Simulation summary

SiO2 on Si(111), Si atom (bonded to 3 O at 1.62 to 1.64 Å and 1 Si at 2.45 Å; 1.3 Å from the defect's centre; 6.1 Å into the amorphous SiO2 from the interface) at an O vacancy (charge 0; 5.6 Å into the amorphous SiO2 from the interface) in a stack | HSE06 ΔSCF (remark: atoms' shifts narrowly missed their lab check; one small model of the interface; the frozen core made Si's shifts 12% too large in test molecules) | Si 2p binding energy shift with respect to the same atom without the defect: -0.73 eV